Calculated properties

Sc2Au2Sn (space group P4/mbm); r2SCAN; calculated density: 9.83 g/cc; energy above the lowest-energy combination of other phases: 50 meV per atom; atomisation energy per atom: 4.44 eV/atom; N(E$_{F}$): 0.34 per eV per atom
Ba2AgO2Cl (space group R-3m); r2SCAN; calculated density: 4.79 g/cc; energy above the lowest-energy combination of other phases: -9 meV per atom; atomisation energy per atom: 4.57 eV/atom
Ce2AsSe (space group P4/mmm); r2SCAN+rVV10; calculated density: 6.54 g/cc; atomisation energy per atom: 5.58 eV/atom; N(E$_{F}$): 0.521 per eV per atom
thallium(I) phosphate (space group P6$_{3}$); r2SCAN; calculated density: 7.34 g/cc; energy above the lowest-energy combination of other phases: -190 meV per atom; atomisation energy per atom: 4.31 eV/atom
KTlO$_{2}$ (space group R$\bar{3}$m); r2SCAN; calculated density: 7.28 g/cc; energy above the lowest-energy combination of other phases: -131 meV per atom; atomisation energy per atom: 3.34 eV/atom
La$_{3}$TlO (space group Pm$\bar{3}$m); r2SCAN+rVV10; calculated density: 8.19 g/cc; energy above the lowest-energy combination of other phases: -59 meV per atom; atomisation energy per atom: 5.15 eV/atom; N(E$_{F}$): 0.57 per eV per atom
BeB2 (space group Cmcm); r2SCAN+rVV10; calculated density: 2.21 g/cc; energy above the lowest-energy combination of other phases: -40 meV per atom; atomisation energy per atom: 5.59 eV/atom; N(E$_{F}$): 0.08 per eV per atom [measured: BeB2 (phase not stated): density = 2.42 g/cm³ (theoretical density)]
Mg26NiO27 (space group Fm-3m); r2SCAN; calculated density: 3.74 g/cc; energy above the lowest-energy combination of other phases: 2 meV per atom; atomisation energy per atom: 5.25 eV/atom
Sc$_{3}$GaO (space group Pm$\bar{3}$m); r2SCAN+rVV10; calculated density: 4.53 g/cc; energy above the lowest-energy combination of other phases: -36 meV per atom; atomisation energy per atom: 5.38 eV/atom; N(E$_{F}$): 0.57 per eV per atom
ZrIn3 (space group I4/mmm); r2SCAN+rVV10; calculated density: 8.20 g/cc; energy above the lowest-energy combination of other phases: -28 meV per atom; atomisation energy per atom: 3.84 eV/atom; N(E$_{F}$): 0.32 per eV per atom
Mg26ZnO27 (space group Fm-3m); r2SCAN; calculated density: 3.75 g/cc; energy above the lowest-energy combination of other phases: 3 meV per atom; atomisation energy per atom: 5.20 eV/atom
LiNi$_{2}$Si (space group Fm$\bar{3}$m); r2SCAN; calculated density: 6.13 g/cc; energy above the lowest-energy combination of other phases: -47 meV per atom; atomisation energy per atom: 4.37 eV/atom; N(E$_{F}$): 0.54 per eV per atom